DFT results

Calculations on the (101̄0) surface of rhombohedral AlCu (R3̄m, no. 166) (6.4 Å film) with LDA (remark: doubtful: it includes the strain energy of another functional's geometry) yield a surface formation energy of 1.17 J/m2.